Calculations on SiH4 adsorbed on Si-terminated NbSi2(10-12) precovered with 16.3 F per nm² (1.53 nm² cell) with rev-vdW-DF2 (remark: the surface itself rearranges; it may split as it lands; the layer has a lower arrangement that the search missed; may include a further rebuilding of the surface) yield a Si-H bond length within the adsorbate of 1.49 Å.